DFT results

Formula; Symmetry; Method; Incompressibility [GPa]
NiCuAl3; P3m1; EAM (force field); 88